At the r²SCAN level, YLiSe2 in P-3m1 shows a mean atomic volume of 23 Å³/atom. According to MS1, FeSbAs in #31 has a mean atomic volume of 17 Å³/atom. At the PET-MAD-S 1.6 (machine-learned potential) level, VTi2Ge6 in #21 shows a mean atomic volume of 15 Å³/atom. According to PET-OMat-S+D3(BJ) (machine-learned potential), Zn2Cd3S4Te in #160 has a mean atomic volume of 25 Å³/atom. At the MS-B86bl level, Cu2FePd3 in #123 shows a mean atomic volume of 13 Å³/atom. According to SG4, V2MoIr in Fm-3m has a mean atomic volume of 14 Å³/atom. At the PET-OMat-S (machine-learned potential) level, SnTi2C in #160 shows a mean atomic volume of 15 Å³/atom. According to PBEsol, MgCd2SeTe2 in C2 has a mean atomic volume of 28 Å³/atom.